At the DFT-HSE06 level, Cd₅Hg₇S₁₀Se₂ (No. 6) (remark: doubtful: it includes the strain energy of another functional's geometry) shows an excess enthalpy over a mechanical mixture of R3m Cd₆S₅Se and R3m Hg₆S₅Se of 0.299 meV atom⁻¹.